Calculated properties

Calculations on an O atom (bonded to C, and to Hf of the surface; accepting an H bond from N) of intact adsorbed HCOOH on aminated m-HfO2(001) surface with bridging NH2 and bridging OH coverages of 3.8 and 3.8 nm⁻², respectively (at a coverage of 0.95/nm²) with r²SCAN on r²SCAN+rVV10 geometries (remark: the surface is metastable, as it has a lower form; at best metastable, as a reacted form is lower; less sure, as electrons probably drifted into a level that the hole pulls down) yield a Bader atomic charge q(O) in the core-hole final state, hole charge counted of -0.71 e and a Bader electrons gained by the adsorbate upon core-hole creation (overestimates the charge transfer) of 0.17. Calculations on a surface O atom (bonded to 3 La, and to Al of the adsorbate; 0.3 Å below the adsorbate-free surface's top heavy atom) beside the adsorbed product of the step O-H* + AlMe3 → O-AlMe2* + CH4 on hydroxylated (0001) slab of hexagonal La2O3 (OH coverage: 10.0 nm⁻²) (at a coverage of 0.83/nm²) with r²SCAN on r²SCAN+rVV10 geometries (remark: one of several forms of this termination; the surface is metastable, as it has a lower form; the product may have lower forms) yield an atoms-in-molecules (AIM) charge on O in the ground state of -1.51 e. Calculations on an O atom (in AlHO; bonded to H and Al) of the adsorbed product of the step (O)2AlCl* + H2O → (O)2Al(OH)* + HCl (earlier: AlCl3 monomer binds at O-H and loses Cl as HCl, then the grafted group loses Cl as HCl to another O-H) on hydroxylated α-Al2O3(0001) surface with 15.3 bridging OH groups per nm² (at a coverage of 0.73/nm²) with r²SCAN on r²SCAN+rVV10 geometries (remark: the product may have lower forms) yield an atoms-in-molecules (AIM) charge on O in the ground state of -1.46 e, a Bader atomic charge q(O) in the core-hole final state, hole charge counted of -0.81 e and a Bader electrons gained by the adsorbate upon core-hole creation (overestimates the charge transfer) of 0.13. With r2SCAN meta-GGA, we obtain for hafnium incorporated on the gallium sublattice paired with hydrogen at an interstitial site (Hf_Ga–H_i) in beta-gallium oxide (charge state 0, at the Ga site coordinated by 6 O at 1.94–2.07 Å) an O Bader charge (mean of 2 atoms, 1.8 Å from defect centre) of -1.29 e, a Ga Bader charge (mean of 2 atoms, 2.3 Å from defect centre) of 1.89 e, a Bader atomic charge at a single O site (distance to defect centre: 2.4 Å) of -1.33 e, a Bader atomic charge at a single O site (distance to defect centre: 2.5 Å) of -1.31 e, a Bader atomic charge at a single O site (distance to defect centre: 2.6 Å) of -1.29 e and a Bader atomic charge at a single O site (distance to defect centre: 2.8 Å) of -1.30 e. With r²SCAN on r²SCAN+rVV10 geometries, we obtain for an O atom (in C10H24N3O3W; bonded to 2 O) of the adsorbed product of the step O-W(NtBu)2(NMe2)* + O3 → O-W(NtBu)2(NMeCH2-OOOH)* (earlier: W(NtBu)2(NMe2)2 binds at O-H and loses NMe2 as HNMe2) on α-cristobalite SiO2(101) surface with 4.9 single silanol groups per nm² (at a coverage of 0.61/nm²) (remark: the product may have lower forms) an atoms-in-molecules (AIM) charge on O in the ground state of -0.05 e. With r²SCAN on r²SCAN+rVV10 geometries, we obtain for an O atom (in C6O5W; bonded to C, and to Ga of the surface; O-C 1.19 Å, O-surface Ga 2.14 Å) of reacted W(CO)6 (split into C6O5W (on Ga and N) and O (on Ga)) on bare GaN(10-10) (coverage 1.01 per nm²) (remark: other products may be lower) an atoms-in-molecules (AIM) charge on O in the ground state of -1.22 e, a Bader atomic charge q(O) in the core-hole final state, hole charge counted of -0.75 e and a Bader electrons gained by the adsorbate upon core-hole creation (overestimates the charge transfer) of 0.34.